Simulation summary

Crystal  Space group  Case  Functional  Remark  Result
gas-phase proton-transfer reaction Ga(CH3O)2(CH3) + CH3OH → Ga(CH3O)3 + CH4  -  -  transition-state theory with Eckart tunneling on CCSD(T)//ωB97X-D3(BJ)  the same calculation in ωB97M-V missed its lab check on rates; its basis overbinds saddles with such heavy atoms, so the barrier is probably too low  log₁₀ of the second-order rate constant (cm³ molecule⁻¹ s⁻¹) in the infinite-pressure limit at 100 °C -23.6; log₁₀ of the second-order rate constant (cm³ molecule⁻¹ s⁻¹) in the infinite-pressure limit at 200 °C -21.8; log₁₀ of the second-order rate constant (cm³ molecule⁻¹ s⁻¹) in the infinite-pressure limit at 300 °C -20.6; log₁₀ of the second-order rate constant (cm³ molecule⁻¹ s⁻¹) in the infinite-pressure limit at 400 °C -19.7
hexagonal BN  -  Vac_{N}-B_{N}, at the measured lattice, charge +1  r²SCAN  leaves out electrons in basins with no nucleus  Bader charge of one B atom 2.5 Å from the defect center 1.49 e; Bader charge of one B atom 2.7 Å from the defect center 1.44 e; Bader charge of one B atom 3.2 Å from the defect center 2.22 e; Bader charge of one N atom 3.2 Å from the defect center -2.22 e; Bader charge of one N atom 3.3 Å from the defect center -2.22 e; N Bader charge averaged over 2 atoms located 3.4 Å from the center of the defect -2.21 e
amorphous In-Ga-Zn oxide (In:Ga:Zn = 2:1:2)  -  H atom (neighbours Zn at 1.63 Å (which has 3 O), In at 1.89 Å (4 O); nearest O at 2.81 and 2.86 Å) at interstitial H (charge -1; as H on metal; nearest metals Zn at 1.6 Å, In at 1.9 Å, Ga at 3.4 Å, Zn at 3.5 Å and Zn at 3.5 Å)  HSE06 on r²SCAN geometries  such values missed their lab check, which had only other elements; a learned potential made the glass; usually not the lowest form at this charge  ²H C_Q 0.071 MHz; ηQ 0.31
gas-phase reaction of RhH(CO)3 with Cl2 giving the oxidative-addition product RhHCl2(CO)3  -  -  transition-state theory with Eckart tunneling on ωB97M-V//ωB97X-D3(BJ)  this method missed its lab check on rates; spin-contaminated; may be far slower at low pressure  log₁₀ of the second-order rate constant (cm³ molecule⁻¹ s⁻¹) in the infinite-pressure limit at 100 °C -24.5; log₁₀ of the second-order rate constant (cm³ molecule⁻¹ s⁻¹) in the infinite-pressure limit at 200 °C -22.5; log₁₀ of the second-order rate constant (cm³ molecule⁻¹ s⁻¹) in the infinite-pressure limit at 300 °C -21.0; log₁₀ of the second-order rate constant (cm³ molecule⁻¹ s⁻¹) in the infinite-pressure limit at 400 °C -19.9
gaseous BCl2(NC4H8)  -  name: dichloro(pyrrolidino)borane  PBE0-D3(BJ)//ωB97X-D3(BJ)  not checked against measurements; the ion is at best metastable  vertical detachment energy of the anion 0.79 eV
an extra Zr atom in amorphous HfO2  -  mean over cells' lowest sites  r²SCAN+rVV10 on r²SCAN geometries  not checked against measurements; a learned potential made the glass; charge or spin leaves the guest in some cells  E(4+/3+) - E_VBM 3.18 eV; E(+/0) - E_VBM 3.86 eV
gaseous Ti(MeCp)H3  -  name: trihydrido(methylcyclopentadienyl)titanium  binary-encounter-Bethe (BEB) theory on Hartree-Fock orbitals with an ωB97M-V threshold  not checked against measurements  peak total electron-impact ionisation cross-section 17.5 Å²; electron impact energy at maximum σ_ion 74 eV
gaseous AlMe2(vinyl)  -  name: dimethyl(vinyl)aluminium  binary-encounter-Bethe (BEB) theory on Hartree-Fock orbitals with an ωB97M-V threshold  this method missed its lab check  peak total electron-impact ionisation cross-section 14.2 Å²
InP  F-43m, no. 216  substitutional S on the P site at the In core of the Lomer edge dislocation, Burgers vector 1/2⟨110⟩, line along ⟨110⟩, glide plane (001), core structure: 5/7 ring, one defect per 16.7 Å of line  dielectric-dependent r²SCAN hybrid on r²SCAN geometries  the same calculation in r2SCAN missed its lab check in Si; includes the potential of a charged line, which depends on the cell; the crystal between the cell's cores is strongly sheared  defect–dislocation interaction energy at defect charge q = +1, with attraction counted as positive 0.88 eV
the reaction Pt(CH3)3(Cp)* → Pt(cyclo[CCHCHCHCH])(CH3)3* + H* on Si-terminated PtSi(011) (axes b < a < c) precovered with 5.7 I per nm²  -  1.58 nm² cell  RPBE//rev-vdW-DF2  the layer rearranges into a higher form than its reference, and a lower one may exist; it binds differently on the clean surface  ΔEa,app (covered − clean), with gas-phase reference states 2.58 eV
diamond (C)  -  Mg_{C}-As_{C}, charge 0, spin 1/2, about C3v symmetry, nucleus: C with 3 C at 1.48 to 1.57 Å and 1 Mg at 1.82 Å, 2.48 Å from the atom with the most spin, mean of 3 alike  HSE  -  ¹³C Fermi contact term a 50.7 MHz; ¹³C anisotropic hyperfine parameter b (A∥ = a + 2b) 17.2 MHz; atomic spin population (Voronoi partitioning) 0.137 electrons; atomic s spin population ρs (PAW sphere) 0.010 electrons; net p-electron spin within the atom's projector augmented-wave sphere 0.091 electrons
wurtzite AlN  P63mc  O on N's site next to S on N's site, in its lowest form at each charge  DD-r²SCAN  not checked against measurements  relaxation volume in charge state 0 16.8 Å3; formation energy sensitivity to equibiaxial tensile strain in the (001) plane for the defect with charge 0, ∂E_form/∂ε -314 meV/%; lowest slope of formation energy vs. tensile strain among defect orientations, uniaxial stress along [100], charge 0 -169 meV/%; strain derivative of the defect formation energy for uniaxial stress along [100] (tensile strain positive), charge state 0, maximum over defect orientations -64 meV/%
amorphous In-Ga-O with In:Ga = 2:1  -  O atom (bonded to 1 In and 2 Ga at 1.87 to 2.17 Å), defect-free, quenched sample 4  r²SCAN  such values missed their lab check; a learned potential made the glass  ¹⁷O quadrupole coupling C_Q (eQV_zz/h) 4.97 MHz; ηQ 0.81
Ga on Si's site near the interface of Si3N4 on the polar faces of GaN  -  0.8 Å into the amorphous Si3N4 from interface 2, the N face, (000-1), of GaN against Si3N4, at a site bonded to 4 N  TASK  one site in one model; shallow levels aren't counted  stable charge state at the VBM of GaN 0.00 e; q (EF at GaN CBM) -1 e
4H-SiC  -  Ag_{Si}, 4H polytype, charge 0, spin 3/2, on the hexagonal site of Si, about C3v symmetry, nucleus: Si with 4 C at 1.88 to 1.89 Å, 6.18 Å from the atom with the most spin, mean of 3 alike  r²SCAN on HSE06 geometries  the isotropic part lacks core polarization  ²⁹Si Fermi contact term -1.02 MHz; A_dip(²⁹Si) (A∥ = A_iso + 2A_dip) -0.33 MHz
solid Cr(C7H8)(C7H5N) (C7H8 has SMILES Cc1ccccc1, C7H5N has SMILES N#Cc1ccccc1)  -  molecular crystal, space group Pbca, 8 formula units per primitive cell  r²SCAN+rVV10//rev-vdW-DF2  the same calculation in rev-vdW-DF2 missed its lab check on differences between like compounds  E_sub (no ZPE or thermal corrections) 119.2 kJ mol⁻¹; molar sublimation enthalpy Δ_subH_m(298 K) 113.6 kJ mol⁻¹
zinc-blende GaAs  F-43m  Ga on As's site next to Si on As's site, charge 0, spin 1/2, about C1 symmetry, nucleus: As with 4 Ga at 2.45 to 2.47 Å, 4.04 Å from the atom with the most spin  DD-PBE0 on HSE06 geometries  sensitive to the k-mesh  CQ(⁷⁵As) 14.4 MHz; atomic spin population (Voronoi partitioning) 0.057 electrons
monoclinic HfO2  P2_1/c, no. 14  N_{i}-Zr_{Hf}, charge +2, spin 1/2, about C1 symmetry, nucleus: Hf with 7 O at 2.02 to 2.24 Å and 1 N at 2.59 Å, 2.59 Å from the atom with the most spin  HSE  the isotropic part lacks core polarization  isotropic hyperfine coupling constant of ¹⁷⁷Hf 11.3 MHz; ¹⁷⁷Hf anisotropic hyperfine parameter b (A∥ = a + 2b) 0.84 MHz
the intermediate in the aqueous cleavage of the Ge-O bond of Ge(OGeH3)2(OH)-OGeH3 (a cluster model of GeO2) by OH⁻  -  3 further explicit waters, etchant at 1 mol/L, associative path; at this point: adduct  B3LYP-D4/C-PCM  -  distance between the central Ge and the leaving O 1.825 Å
gas-phase ion-pair formation e⁻ + S(NHMe)(NEtMe) → S(NEtMe)⁻ + NHMe⁺ (rearranged) + e⁻  -  -  ωB97M-V//ωB97X-D3(BJ)  not checked against measurements  0 K thermochemical threshold energy 7.00 eV
second transition-state structure of HCl-mediated Zr-O bond rupture in aqueous ZrF3-OSi(OH)3 (Zr silicate cluster)  -  3 further explicit waters, etchant at 1 mol/L, its parts already together, a path on which the metal first binds the new group; at this point: H transfer  B3LYP-D4/C-PCM  -  distance between the central Zr and the leaving O 2.181 Å; absolute value of the imaginary frequency 437 cm-1
gaseous Sn(SH)  -  name: (sulfanyl)tin  binary-encounter-Bethe (BEB) theory on G0W0 levels//ωB97X-D3(BJ)  not checked against measurements  Maxwellian EII rate coefficient at kT_e = 2 eV 1.1e-15 m³/s; Maxwellian EII rate coefficient at kT_e = 3 eV 6e-15 m³/s; Maxwellian EII rate coefficient at kT_e = 5 eV 2.6e-14 m³/s; Maxwellian EII rate coefficient at kT_e = 10 eV 9.8e-14 m³/s
GaN  -  Re_{Ga}, charge +2, spin 1, about C3v symmetry, nucleus: Ga with 4 N at 1.92 to 2.04 Å, 3.21 Å from the atom with the most spin, mean of 3 alike  PBEsol on HSE06 geometries  the isotropic part lacks core polarization  isotropic hf interaction constant a of ⁶⁹Ga 56.4 MHz; ⁶⁹Ga anisotropic hyperfine parameter b (A∥ = a + 2b) 3.94 MHz
borosilicate glass (BSG) with 4 B atoms per 15 Si atoms (Si30B8O72 cell)  -  one N2 molecule, at one cell's bottleneck, in a ring of 6 Si, 2 B and 8 O atoms, centred 2.04 Å from the nearest atom of the undisturbed glass, closest contact N to O 2.47 Å  rev-vdW-DF2 on r²SCAN+rVV10 geometries  not checked against measurements; the glass is a bond-switching model  activation energy of permeability (peak of the lowest-barrier path across the glass, gas-phase reference) 1.14 eV; Ea for diffusion (highest transition state on the easiest route through the glass vs. the most stable site) 1.43 eV